| Formula | Space group | Case | Theory | Remark | Result |
|---|---|---|---|---|---|
| SiBr2I* decomposition to SiBr2* + I* on the Si termination of C49-TiSi2(021) in the a < c < b cell setting | - | - | harmonic transition-state theory on RPBE//rev-vdW-DF2 | a lower path, on which other bonds change too, may exist; the barrier may be far too high, as the path may not begin at the reactant's lowest pose | log10(k_rev/s⁻¹) at 300 °C, per site at unit coverages 3.1 |
| indium (In) | I4/mmm, tetragonal | body-centred tetragonal structure, in tension along [001], other stresses relaxed | RPBE | in r2SCAN the structure is unstable, or nearly so, even before it's strained | tensile stress (true) at 15% extension 1.40 GPa; tensile stress (true) at 17.5% extension 1.77 GPa; tensile stress (true) at 20% extension 2.11 GPa; tensile stress (true) at 22.5% extension 2.42 GPa; tensile stress (true) at 25% extension 2.68 GPa; tensile stress (true) at 27.5% extension 2.91 GPa |
| amorphous Si3N4 with 4.3 F and 4.3 NH per nm² | - | reaction N-H* + SiMe3(NMe2) → N-SiMe3* + HNMe2 (SiMe3(NMe2) = (dimethylamino)trimethylsilane), 1.16 nm² cell | r2SCAN+rVV10 | its edge-sharing tetrahedra may be unusually reactive; one patch of a glass that a learned potential made; the slab has a lower form | d_Si-N (new bond, product state) 1.74 angstrom |
| ligand dissociation Rh(CH3CH(CH2)CH3)* → Rh* + CH3CH(CH2)CH3* on the mixed Al/Rh-terminated (110) face of RhAl | - | - | rev-vdW-DF2 | - | Rh–C distance in the transition state, breaking bond 3.98 angstrom; transition-state imaginary-mode wavenumber with immobile slab atoms, sign dropped 33 cm^-1; net atomic Bader charges summed over the adsorbate in the transition state -1.59 e; ZPE correction to Ea,fwd -0.02 eV |
| insertion reaction SiCl4 + SiH2 → SiH2ClSiCl3 in the gas phase | - | - | transition-state theory with Eckart tunneling on r2SCAN-D4//ωB97X-D3(BJ) | the same calculation in ωB97M-V missed its lab check on rates; overstated, as the saddle lies below the reactants; may be far slower at low pressure | log10 k at 100 °C (high-pressure limit, k in cm³ molecule⁻¹ s⁻¹) -10.6; log10 k at 200 °C (high-pressure limit, k in cm³ molecule⁻¹ s⁻¹) -11.1; log10 k at 300 °C (high-pressure limit, k in cm³ molecule⁻¹ s⁻¹) -11.5; log10 k at 400 °C (high-pressure limit, k in cm³ molecule⁻¹ s⁻¹) -11.7 |
| HNMe2 adsorbed on Si0.5Ge0.5(100)-(2×1), with one Cl on each dimer atom | - | associative (non-dissociative) adsorption at 0.82 nm⁻² | r2SCAN+rVV10 | not checked against measurements; one random arrangement of the alloy; a bond of the surface opens | E_ads (negative for stable adsorption) -0.59 eV |
| XeF2 adsorbate on clean α-quartz SiO2(0001), siloxane-terminated | - | associative (non-dissociative) adsorption at 0.70 nm⁻² | r2SCAN+rVV10 | - | E_def(surface) 0.01 eV; adsorbate strain energy (distortion/interaction analysis) 0.00 eV; interaction energy between the distorted adsorbate and distorted surface -0.35 eV; dispersion component of the adsorption energy from the nonlocal correlation functional -0.19 eV; change in vibrational zero-point energy (ZPE) due to adsorption 0.01 eV; highest normal-mode wavenumber of the adsorbate in the harmonic approximation 537 cm^-1 |
| GaF3 (01-12) facet at its site of sixfold coordination | - | vacancy left by removing a top Ga atom (originally bonded to 6 F) and 3 F, cell area 2.01 nm² | RPBE//r2SCAN+rVV10 | not checked against measurements | change in energy once the other metal atoms can change sites -1.15 eV |
| carbon-doped oxide (SiCOH) with one CH3 per Si (amorphous Si22C22O33H66 model) | - | one Ar atom, bottleneck geometry for a single cell: centre to nearest atom of the empty glass 1.87 Å, shortest guest–glass separation Ar···H 2.63 Å | transition-state theory on r2SCAN+rVV10 | not checked against measurements; the glass is a bond-switching model; uncertain by an order of magnitude or more; a real film may be far more permeable | decimal logarithm of the permeability P (mol m⁻¹ s⁻¹ Pa⁻¹) of that simulation cell in the dilute-gas limit at 25 °C -16.0; decimal logarithm of the permeability P (mol m⁻¹ s⁻¹ Pa⁻¹) of that simulation cell in the dilute-gas limit at 200 °C -15.1; decimal logarithm of the permeability P (mol m⁻¹ s⁻¹ Pa⁻¹) of that simulation cell in the dilute-gas limit at 400 °C -14.6 |
| underdense amorphous InGaZnO4 of density 4.75 g/cm³ | - | O atom (bonded to 2 In and 1 Ga at 1.84 to 2.15 Å), defect-free quenched configuration #2 | r2SCAN | such values missed their lab check; a learned potential made the glass | nuclear quadrupole coupling constant C_Q of ¹⁷O 5.76 MHz; quadrupolar asymmetry 0.40 |
| an extra Ga atom in hydrogenated amorphous silicon nitride (SiN:H) with 20% H | - | Fermi level at mid-gap | DD-PBE0 on r2SCAN geometries | not checked against measurements; the glass is a bond-switching model; the guest binds to a flaw of the glass in some cells | most stable charge state 1 e |
| O vacancy near the SiO2/4H-SiC(11-20) interface | - | at a depth of 3.9 Å in amorphous SiO2 from interface 1, 2-fold coordinated by Si | r2SCAN | one site in one model; one charge is only metastable; the same calculation in HSE06 missed its lab check | defect level (+1/0) above EV of 4H-SiC -1.81 eV |